According to r2SCAN, the Ca-Pd-Cd compound CaPdCd2 (space group No. 62) has a Re εr at 633 nm wavelength of -10 and an imaginary relative permittivity (2nk) at 633 nm of 12. At the r2SCAN level, the Ti-W-Rh compound Ti2WRh9 (space group No. 123) shows a Re εr at 633 nm wavelength of 5.0 and an imaginary relative permittivity (2nk) at 633 nm of 47. At the r2SCAN+rVV10 level, ZrH2Cl3 (space group No. 194) shows a Re εr at 633 nm wavelength of 1.8 and an imaginary relative permittivity (2nk) at 633 nm of 0.14. At the r2SCAN level, rubidium lithium gallium fluoride (Rb3Li2GaF9) (space group No. 164) shows a Re εr at 633 nm wavelength of 1.6 and an imaginary relative permittivity (2nk) at 633 nm of 0.04.